DFT results

CsCmTe4 (space group P4/nbm)
functional: r2SCAN+rVV10
net moment: 0.00 μB per formula unit

Tl3CmCl6 (space group P2_1/c)
functional: r2SCAN+rVV10
net moment: 7 μB per formula unit
magnetisation: 0.26 T

CmB3O6 (space group C2/c)
functional: r2SCAN
net moment: 0.00 μB per formula unit

LaCu2CmO4 (space group P-3m1)
functional: r2SCAN
net moment: 0.00 μB per formula unit

Cm(SO4)F (space group Pnma)
functional: r2SCAN
net moment: 0.00 μB per formula unit

Cm2CF2 (space group P-3m1)
functional: r2SCAN
net moment: 0.00 μB per formula unit

Rb2Cm3O6 (space group C2/m)
functional: r2SCAN
net moment: 20 μB per formula unit
magnetisation: 1.07 T
spin polarisation at Fermi level: 100 %

RbCmTe4 (space group P4/nbm)
functional: r2SCAN+rVV10
net moment: 0.00 μB per formula unit